First-principles data

| Formula | Symmetry | Method | Result |
|---|---|---|---|
| Nb₄V₃Mn₁₁ | P4/mmm | r²SCAN | largest atomic magnetic moment 3.62 Bohr magnetons; spontaneous magnetization 0.07 T; Fermi-level spin polarization magnitude 24 % |
| Nb2VO3 | P4/mmm | r²SCAN | largest atomic magnetic moment 1.30 Bohr magnetons; spontaneous magnetization 0.00 T; Fermi-level spin polarization magnitude 0.00 %; energy of the lowest non-ferromagnetic order relative to the ferromagnetic state -91 meV per magnetic atom |